Computed values

non-crystalline SiO2 with 4.1 surface OH per nm², reaction O-H* + SiMe3(NMe2) → O-SiMe3* + HNMe2 (first ligand exchange), 1.45 nm² cell
functional: r²SCAN+rVV10
remark: one patch of a glass that a learned potential made
length of the new Si-O bond in the product: 1.69 Å